DFT results

Task: estimate the GGA-PBEsol result for hexagonal manganese monoantimonide.
Answer: PBEsol-calculated μ_0M_s 0.91 T